Simulation summary

1. AlMo5 (space group Cmmm, #65): HSE06 hybrid DFT Debye temperature from elastic constants 461.1 K
2. SrCa2Zn (space group P4/mmm, #123): HSE12s Debye temperature from elastic constants 210.3 K
3. LaY3O4F4 (space group I4mm, #107): SevenNet-l3i5+D3(BJ) (machine-learned potential) Debye temperature from elastic constants 394.1 K
4. KBa2InBr6 (space group R3): DFT (PBEsol) Debye temperature from elastic constants 98.29 K
5. KNaAg2Te2 (space group P-3m1, #164): DFT (PBEsol) Debye temperature from elastic constants 182.6 K
6. PbCdSSe (space group P3m1, #156): DFT (PBEsol) Debye temperature from elastic constants 175.4 K
7. NaLiIn2Se4 (space group I-4, #82): DFT (PBEsol) Debye temperature from elastic constants 162.7 K
8. InAu2Bi (space group Pmmn, #59): r2SCAN meta-GGA Debye temperature from elastic constants 141.0 K
9. K2CrH5 (space group P4/mmm, #123): DFT (PBEsol) (remark: not the ground state) Debye temperature from elastic constants 382.5 K
10. GaAlBSb3 (space group Imm2, #44): PBEsol+D3(BJ)-ATM Debye temperature from elastic constants 296.8 K
11. SrCoO6Br (space group P312, #149): LDA+U Debye temperature from elastic constants 504.7 K
12. TiPtCu2 (space group I4/mmm): DFT (PBEsol) Debye temperature from elastic constants 352.3 K
13. Cu2SnS3 (space group Cmc2_1, #36): MACE-MPA-0 (machine-learned potential) Debye temperature from elastic constants 274.1 K [experiment: Cu2SnS3 (phase not stated): Debye temperature = 214 K]
14. Ta2IrCo5 (space group Amm2, #38): DFT (PBEsol) Debye temperature from elastic constants 451.9 K
15. Na3ReO4 (space group I-42m, #121): DFT-LDA Debye temperature from elastic constants 300.0 K
16. MgZn3STe3 (space group R3m): DFT (PBEsol) Debye temperature from elastic constants 230.8 K
17. Mg2CdZnO4 (space group I-42m, #121): HSE06 hybrid DFT Debye temperature from elastic constants 420.8 K
18. GeSi11 (space group P3m1): DFT (PBEsol) Debye temperature from elastic constants 578.1 K
19. ordered Mg0.5Zn0.5Se (space group P3m1, #156): PET-OMAD-S (machine-learned potential) Debye temperature from elastic constants 238.4 K
20. ScNiSn (space group F-43m): DFT (PBEsol) Debye temperature from elastic constants 329.7 K
21. NaGaSTe (space group Cc, #9): HSE06 hybrid DFT Debye temperature from elastic constants 191.1 K
22. Ga3AlN3Sb (space group Amm2, #38): HSE06 hybrid DFT Debye temperature from elastic constants 430.8 K
23. TiZrTa2N4 (space group Pmm2, #25): DFT (PBEsol) Debye temperature from elastic constants 600.3 K
24. CaScTeSe (space group R3m): DFT (PBEsol) Debye temperature from elastic constants 314.1 K
25. ordered Cd0.4Zn0.6Te (space group R3m, #160): DFT (PBEsol) Debye temperature from elastic constants 191.5 K
26. BaCa2SeO6 (space group R-3, #148): PBE0 Debye temperature from elastic constants 444.5 K
27. SnSi9 (space group Imm2): DFT (PBEsol) Debye temperature from elastic constants 518.4 K
28. Cd4SSe2Te (space group P-4m2): DFT (PBEsol) Debye temperature from elastic constants 180.7 K
29. Sr6PtAg (space group Amm2, #38): DFT (PBEsol) Debye temperature from elastic constants 148.6 K
30. MgLuAlO4 (space group Imma, #74): DFT (PBEsol) Debye temperature from elastic constants 526.6 K
31. Cu3AlGa2O6 (space group C2/m, #12): DFT (PBEsol) Debye temperature from elastic constants 517.7 K
32. AlScIn2N4 (space group Cmmm, #65): DFT (PBEsol) Debye temperature from elastic constants 621.2 K